monoclinic InGaZnO4 (IGZO) in P2/m, H–O defect pair (H_i–O_i), Ga and Zn ordered in rows, charge -1, atom: O with 2 Ga at 1.80 to 1.99 Å and 2 Zn at 2.13 to 2.20 Å, 2.3 Å from the defect; PBEsol ΔSCF on r²SCAN geometries (remark: such values missed their lab check); O 1s core-level shift relative to the same site in the perfect crystal: -1.19 eV; O 1s binding energy minus its site-averaged value in the defect-free lattice: -0.93 eV